(11-22) twin boundary of MoP with the WC structure
functional: r2SCAN meta-GGA
d_min(Mo-Mo): 3.01 angstrom
closest Mo-P approach: 2.37 angstrom
d_min(P-P): 2.60 angstrom

Σ3 (112)[1-10] symmetric tilt grain boundary in bcc Mo
functional: r2SCAN meta-GGA
nearest-neighbour Mo–Mo distance: 2.69 angstrom